{"compound": "Ti2Ta", "system": "(10-11) film, about 9 Å thick, with Zr for the outermost Ti", "method": "N12-SX", "calculated electronic band gap [eV]": 0.00}
{"compound": "Co2AlSi", "space_group": "P4/mmm, tetragonal", "system": "(110) surface plane, 7.6 Å thin film", "method": "SCAN+rVV10", "calculated electronic band gap [eV]": 0.00}